Computed values

compound; system; method; remark; energetic span δE, max(Ej − Ei) with state j after state i, desorption included [eV]
hydrogen-passivated germanium (001) surface with 2×1 periodicity; reaction CH3(g) + H* → CH4(g) (abstraction by a radical) at a surface Sn atom next to Ge, in-plane supercell area 2.56 nm²; rev-vdW-DF2//r2SCAN+rVV10; "r2SCAN+rVV10 missed its lab check on barriers; no saddle was found; the barrier from the intact adsorbed state is unknown"; 0.12